According to r2SCAN+rVV10, a C atom (in a molecule with no bond to the surface; bonded to 3 H and C; one of 3 alike) of intact adsorbed (3-aminopropyl)triethoxysilane on trimethylsilylated α-cristobalite SiO2(101) (2.4 OSiMe3/nm², 2.4 OH/nm²) (areal coverage of 0.61 per square nanometer) (remark: one of several forms of this termination) has a bond length C-H of 1.09 Å, a bond length C-C of 1.51 Å and a height above the adsorbate-free surface's top heavy atom of 3.1 Å.